Computed values

With HSE06 on r2SCAN geometries, we obtain for a Ga atom (bonded to 5 O; to 4 O without the defect; 3.31 Å from the defect) at interstitial H (charge -1; as H on metal; nearest metals Ga at 1.5 Å, Ga at 2.2 Å, Ga at 2.6 Å, Ga at 3.2 Å and Ga at 3.3 Å) in amorphous In-Ga-O with In:Ga = 1:5 (remark: such values missed their lab check; a learned potential made the glass; usually not the lowest form at this charge) a ⁷¹Ga quadrupolar coupling constant C_Q of -18.7 MHz.

With r2SCAN, we obtain for Au on Si's site next to interstitial Li in diamond cubic Si (Fd-3m) (net spin 3 μB at charge +1 and 2 μB at charge 0) (remark: the spin is unsure; a lower electronic state was found; such values missed their lab check) a full width at half maximum of the emission band at 0 K for electron capture at charge +1 of 0.10 eV.

With LAK on r2SCAN geometries, we obtain for a Zn atom (bonded to 5 O; 3.47 Å from the defect) at interstitial H (charge -1; as H on metal; nearest metals Zn at 1.7 Å, In at 1.9 Å, Zn at 2.7 Å, Zn at 2.8 Å and Zn at 3.0 Å) in amorphous In-Zn-O with In:Zn = 1:5 (remark: such values missed their lab check; a learned potential made the glass; usually not the lowest form at this charge; includes a lasting rearrangement of the glass; the sign means little, as η is near 1) a ⁶⁷Zn NQCC (C_Q) of -12.2 MHz.

Calculations on C on Al's site in alpha-Al2O3 (R-3c) (net spin 1 μB at charge -2 and 2 μB at charge -3) with r2SCAN (remark: one charge is never the lowest (negative U); the spin is unsure) yield a total mass-weighted distortion ΔQ (-2/-3) of 2.19 amu^½ Å and a max. atomic displacement, -2/-3 of 0.37 angstrom.

Calculations on an added Bi atom in a-Ni55W45 (relaxed from the largest voids, mean over sites) with r2SCAN (remark: not checked against measurements; a learned potential made the glass; other atoms move most in some hops) yield a solution energy at the saddle point of the lowest-barrier hop, relative to bulk Bi of 4.14 eV.

With HSE06+D3(BJ), we obtain for a W vacancy near the interface of amorphous HfO2 on monolayer WS2 (3.1 Å into the monolayer WS2 from interface 2, at a site bonded to 6 S) (remark: one site in one model; the carrier is trapped on other atoms nearby; this method missed its lab check) an A_iso(183W) of the atom with the highest spin population, q = -1 of -13.3 MHz.

With r2SCAN+rVV10//rev-vdW-DF2, we obtain for the reaction Ru(tmm)(CO)2* → Ru(CO)2* + tmm* on Al/Ru-terminated RuAl(110) (tmm: trimethylenemethane) (remark: this method puts whole depositions too far uphill; the slab's lower magnetic state isn't used) a reaction energy for separately adsorbed reactants and products of 0.11 eV.

With r2SCAN, we obtain for Br_{i} migration in zircon-type hafnium silicate (path: the lowest for long-range travel along one line, charge +1) (remark: not checked against measurements) a barrier height for migration of 0.25 eV.

With r2SCAN-D4//ωB97X-D3(BJ), we obtain for gaseous Ru(acac)2(NH2)2(CO) (acac: acetylacetonate) (remark: a species has a lower, rearranged form) a ΔE_ST (triplet minus singlet) of 39.4 kJ/mol.

Calculations on fluorine substituting for oxygen in amorphous indium gallium oxide with In:Ga = 1:2 (at an O site originally bonded to Ga at 1.88 Å, Ga at 1.94 Å, Ga at 2.03 Å, Ga at 2.07 Å) with DD-PBE0 (remark: a learned potential made the glass; not checked against measurements; one site in one model) yield a Fermi level, counted upwards from the conduction band minimum, at which the ion takes two electrons and parts into a neutral O vacancy and a distant ion (charge +1) of -0.06 eV.

Calculations on hafnium solute at the Σ11[1-10](113) symmetrical tilt grain boundary in face-centered cubic copper (substituting for Cu 2.2 Å from the boundary plane, one solute atom per 0.85 nm²) with r2SCAN (remark: this method missed its lab check) yield a solute segregation energy, referenced to a substitutional site in bulk Cu (negative values favour segregation) of -0.11 eV.

With LDA, we obtain for polar orthorhombic (Pca21) HfO2 with Cr on 12.5% of the cation sites and compensating vacancies on 3.12% of the O sites (stress-free, one quasi-random Hf28Cr4O62 cell, uniform polarization reversal through the tetragonal structure) (remark: not checked against measurements; the tetragonal structure is distorted) a transition-state energy for polarization switching, relative to the initial polar state of 107.4 meV per formula unit, an energy difference between the reversed and initial states at fixed dopant positions of 48.5 meV per formula unit and a switched charge density along c divided by two (P_s) of 44.0 μC/cm2.

With HSE06 on r2SCAN geometries, we obtain for an O atom (bonded to 4 In; 2.32 Å from the defect) at an O vacancy holding one H (charge +1; as H on metal; the missing O was bonded to 4 In; nearest metals In at 2.1 Å, In at 2.3 Å, In at 2.3 Å, In at 2.5 Å and In at 3.1 Å) in amorphous In-Ga-Zn-O (In:Ga:Zn = 3:1:1) (remark: such values missed their lab check; a learned potential made the glass) a C_Q (e²qQ/h) of ¹⁷O of 1.62 MHz.

With HSE06, we obtain for a Ga atom (bonded to 2 N at 1.97 to 2.00 Å, 1 O at 2.19 Å and 1 Al at 2.52 Å; 2.1 Å from the defect's centre; 0.6 Å into the GaN from the interface at the Ga face (0001) of GaN) at an N vacancy (charge +1; 1.5 Å into the GaN from the interface at the Ga face (0001) of GaN) in a stack of Al2O3/GaN(0001) (remark: one small model of the interface; the glass has partly ordered; includes a wider rearrangement of the stack; atoms move off their sites) a gallium partial atomic charge (IAO scheme, ground state) of 0.48 e.

Calculations on a Cl atom (bonded to Ti of the surface) of the adsorbed product of the step TiCl4 → TiCl3* + Cl* on bare TiN(100) (coverage 0.86 per nm²) with r2SCAN on r2SCAN+rVV10 geometries (remark: not fully relaxed in its magnetic state; the product may have lower forms) yield a ground-state Bader charge of Cl of -0.67 e, a q_Bader(Cl) with the core hole (hole charge included) of 0.00 e and a Bader electron gain ΔN of the adsorbate in response to core ionization (overestimates the transferred charge) of 0.53.

With harmonic transition-state theory on rev-vdW-DF2, we obtain for the reaction Ru(Me-amd)2(CO)2* → Ru(Me-amd)(CO)2* + Me-amd* on Ru(0001) precovered with 15.7 Zn per nm² (1.59 nm² cell, Me-amd: N,N'-dimethylacetamidinate) (remark: this method missed its lab check on clean surfaces' barriers; DFT didn't follow the whole path; may be too fast, as any rise to the separated fragments isn't counted) a 200 °C forward rate constant, log10(k/s⁻¹) of 4.5, a 300 °C forward rate constant, log10(k/s⁻¹) of 5.5, a 400 °C forward rate constant, log10(k/s⁻¹) of 6.1 and a log10 of the reactive sticking probability at 300 °C of -8.6.